DFT results

At the MEAM (force field) level, the (0001) surface of Pd3Cu [P63/mmc] (8.9 Å film) shows an E_surf of 1.34 J/m2.
According to r2SCAN meta-GGA, IrSbS(100) surface [Pca21] (12.1 Å film) has an ionization potential of 5.06 eV.
At the HSE06 hybrid DFT level, a neutral Hg vacancy (site 2 of 4) in Cd4Hg4S5Te3 [Pm] (32-atom cell) shows a theoretical widest DOS gap near the Fermi level E_F of 0.274 eV and a theoretical E_gap (HOMO-LUMO) of 0.000 eV.
At the MVS level, TiMo2Ga2 [P4/mbm] shows a N(E) within ~0.2 eV of E_F of 0.341 states/eV per atom.
According to r2SCAN meta-GGA, a Ca dopant on a Lu site in lutetium trihydride (LuH3) [P-3c1] (1 in 6) has an a-axis lattice constant of 6.148 Å, a length of lattice vector c of 6.456 Å, an average nearest-neighbor distance at the 11-coordinate dopant site of 2.303 Å and a ΔV_atom/V_atom of 2.693 %.
According to SCAN+rVV10, a neutral Cu interstitial in Zn3In2Se6 [P3m1] (33-atom cell) (remark: doubtful: the moment doesn't fit the electron count, so bands are partly filled on this k-mesh) has a total spin moment m_s of the cell of 0.778 μB and a maximum spin magnetic moment on a single atom of 0.044 μB.
At the PBEsol+D3(BJ) level, K2Sn3Te5(100) surface [C2/m] (13.6 Å film) shows an ionization potential of 3.64 eV.
At the HSE06 hybrid DFT level, Sc4Pd2AuGa [R-3m] (remark: doubtful: it includes the strain energy of another functional's geometry) shows a ΔH_f of -0.91 eV atom⁻¹.
According to vdW-DF2, MnAg8Cu2 [C2/m] has a magnetic moment per atom of 0.36 μB per atom.
At the r2SCAN+D3(BJ) level, a neutral Te-site vacancy (site 1 of 4) in BiTe2 [C2/m] (36-atom cell) shows a mean outward NN displacement Δr around the defect of -0.196 Å and a greatest distance moved by any host atom of 0.628 Å.
According to DFT (PBEsol), Pt5NiGeSi2(100) surface [I-4m2] (3.9 Å film) has an E_surf of 1.52 J/m2.
At the rev-vdW-DF2 level, a Cd dopant on a Ca site in CaPd3Au2 [P6/mmm] (1 in 6) (remark: doubtful: it includes the strain energy of another functional's geometry) shows a substitution energy E_sub of 2.62 eV.
According to r2SCAN meta-GGA, a neutral Pt vacancy (12-fold site) in YPt3P [I4mm] (25-atom cell) has a greatest distance moved by any host atom of 0.137 Å.
According to SG4, a Sr dopant on a Na site in NaH3PNO3 [P63] (1 in 6) has a substitution energy E_sub of 1.03 eV.
According to r2SCAN meta-GGA, the neutral Zr self-interstitial in Mg2Zr2Ti [I4/mmm] (65-atom cell) (remark: doubtful: the result may have an error that comes from the set-up or the analysis) has a greatest distance moved by any host atom of 2.061 Å.
At the HSE06@PBE level, a (001)-oriented slab of KHgSe (about 7 Å thick (on the ordered crystal's own axes), with Tl for the outermost K) shows an electron affinity of 3.53 eV.
At the r2SCAN meta-GGA level, a neutral interstitial Ar atom in RaMnTeO6 [P312] (27-atom cell) shows a total spin moment m_s of the cell of 9 μB and a maximum spin magnetic moment on a single atom of 2.618 μB.
At the TM level, Ti4MoRh3 [P4/mmm] shows a N(E) within ~0.4 eV of E_F of 0.916 states/eV per atom.
According to BEEF-vdW, GdSeO3Cl(010) surface [Pnma] (10.5 Å film) (remark: doubtful: it includes the strain energy of another functional's geometry) has an E_surf of 0.40 J/m2.
At the HSE06 hybrid DFT level, V5Mo(010) surface [C2/m] (8.5 Å film) shows a N(E) within ~0.2 eV of E_F of 0.868 states/eV per atom.
According to MS-PBEl, a two-dimensional (2D) nanosheet of ZrSnSe4 [Cmc21] (2 layers) has an ionization potential of 4.85 eV.
At the DFT (PBEsol) level, Mg2Ru2Sn [P4/mbm] shows a N(E) within ~0.2 eV of E_F of 0.894 states/eV per atom, a Voigt–Reuss–Hill shear modulus of 41.62 GPa, a modulus of elasticity (Hill average) of 110.4 GPa, an elastic stiffness constant C11 of 206.1 GPa, an elastic stiffness constant C12 of 146.5 GPa and an elastic stiffness constant C13 of 69.16 GPa.
According to DFT (PBEsol), Pt3Ni5 [R3m] has a N(E) within ~0.4 eV of E_F of 1.480 states/eV per atom, a spin polarization near the Fermi level of -54.92 % and a maximum spin magnetic moment on a single atom of 0.798 μB.
At the HSE06 hybrid DFT level, Hf3Ir3GaGe2(10-10) surface [P-62m] (16.9 Å film) shows a theoretical VBM–CBM gap of 0.00 eV.